According to HSE06@PBE, TaNbN2 (space group Imm2) (-1% biaxial strain in the (001) plane) has a calculated Eg^dir of 1.336 eV.
According to HSE06, Br2 Ca1 Pb1 Se2 Tl2 (space group R3m, rhombohedral) (+3.6% shear strain between [0001] and [11-20]) has a calculated Eg^dir of 1.906 eV.
According to PBE0, stibnite Sb2S3 (space group Pnma) has a calculated Eg^dir of 2.700 eV. As measured, it has a smallest direct gap of 1.72 eV (single crystal, optical absorption).
According to evGW@r2SCAN, O6 S2 Zr1 (space group P3̄m1, trigonal) (on the lattice of ZrSe2O6) has a calculated Eg^dir of 6.397 eV.
At the HSE06 level, RbCl (space group R3m) shows a calculated Eg^dir of 6.007 eV and a mh* (harmonic average over directions) of 1.922 m₀. Experiment gives RbCl (NaCl type, Fm-3m) a band gap of 8.2 eV.
At the HSE03 level, Hf2 La2 O5 Se2 (space group I4/mmm, tetragonal) (+1.5% biaxial strain in the (001) plane) shows a calculated Eg^dir of 2.749 eV.
According to HSE06, Hg2 Pb3 S4 Te1 (space group Imm2, orthorhombic) (on the lattice of Cd3Hg2S4Te) has a calculated Eg^dir of 1.141 eV.
According to HSE06+D3(BJ), Br3 H1 (space group P2₁/m, monoclinic) has a calculated Eg^dir of 2.052 eV and a median energy of optical transitions of 7.238 eV.
According to HSE06, Sn4Si3Ge (space group P3m1) (+1.5% biaxial strain in the (0001) plane, other dimensions held) has a calculated Eg^dir of 0.588 eV, an E_strained − E_unstrained of 5.893 meV/atom and a mean in-plane stress (negative in compression) of 2.287 GPa.
According to r²SCAN, Ba1 O12 Sc2 Se4 (space group P1̄, triclinic) has a calculated Eg^dir of 4.548 eV.
According to DD-RSH-CAM, C₂HCl₅ (space group P2₁/c, monoclinic) has a calculated Eg^dir of 9.112 eV.
According to r2SCAN+D3(BJ), F8 Ga1 Nb1 (space group Cmmm, orthorhombic) (remark: doubtful: two programs disagree under rev-vdW-DF2) has a calculated Eg^dir of 3.678 eV.